Computed values

We ran PBEsol on rescaled r2SCAN geometries on cleavage through a sheet of Os on Ir sites in the (111) plane of Ir (Fm-3m, no. 225) (Γ_Os = 3.91 nm⁻² (1 per 4 primitive 2D cells), cell charge q = 0, cleaved between atomic planes spaced by 2.22 Å) (remark: not checked against measurements) and found that its change in rigid work of separation per Os atom relative to the pure crystal is 0.36 eV, its maximum traction under rigid separation (estimated at the r2SCAN peak-traction opening) is 46.5 GPa and its relative change in peak traction compared with the pure crystal, estimated at the r2SCAN peak opening is 3.9 %.